First-principles data

orthorhombic Ta3ReSe8 (Imm2, no. 44) / rev-vdW-DF2 / electronic DOS in a window of about ±0.4 eV centered on the Fermi energy 0.384 states/eV per atom
orthorhombic In2Al2PSb2As (Cmm2, no. 35) / HSE06 / average distance between Sb and its 4 nearest neighbours 2.708 Å
monoclinic HfTi4C2N3 (C2/m, no. 12), (001) surface plane, 4.8 Å film / r²SCAN+SOC / electronic DOS in a window of about ±0.2 eV centered on the Fermi energy 0.337 states/eV per atom
BaCuAs (P63/mmc), neutral F interstitial, 24-atom cell, from the pure elements / PBEsol / formation energy -3.66 eV